Calculated properties

Calculations on a surface Hf atom (bonded to 6 O, and to N of the adsorbate; 1.8 Å below the adsorbate-free surface's top heavy atom) beside the adsorbed product of the step O-H* + O-Sn(NMe2)3* → (O)2Sn(NMe2)2* + HNMe2 (earlier: Sn(NMe2)4 binds at O-H and loses NMe2 as HNMe2) on hydroxylated (-111) surface of monoclinic HfO2 with 2.3 terminal and 2.3 bridging OH groups per nm² (coverage 0.76 per nm²) with r2SCAN ΔSCF on r2SCAN+rVV10 geometries (remark: its lab check passed, but had no case like this; its calibration, in a metal, may not carry over; the product may have lower forms; less sure for a transition metal in a compound) yield a core-level Hf 4f7/2 binding energy (from the vacuum level of the adsorbate-free surface, calibrated to one measured line) of 21.39 eV.